DFT results

- In0.3125Al0.3125Ga0.375Sb/InAs1−xSbx (x = 0.8125) heterostructure on a (001) In0.3125Ga0.6875Sb substrate: HSE06 + SOC (remark: a layer has next to no gap) electron barrier from the first layer into the second -0.570 eV, hole barrier from the first layer into the second -0.166 eV, calculated first layer's gap 0.750 eV, calculated second layer's gap 0.015 eV